Simulation summary

1. Zn$_{2}$MgO$_{3}$ (space group R3m): an optimally tuned hybrid with spin-orbit coupling calculated difference between the minimum direct gap and the fundamental gap with the optimally tuned hybrid functional 0.00 eV, optimally tuned short-range exact-exchange fraction 33.4 %, Wannier spread Ω of the orbital used for tuning 0.88 Å²